When Mn2SrF6 (space group P-31m) is calculated with PBEsol, the electron effective mass is 0.53 m_0.
We ran rev-vdW-DF2 on HfP2O6Cl2 (space group P-3m1) (remark: doubtful) and found that its electron effective mass is 1.09 m_0.